DFT-r2SCAN run on strontium gallium tantalate in I4/m, no. 87 finished: computed min. direct gap = 4.61 eV, bandgap calculated with spin–orbit coupling (SOC) = 4.50 eV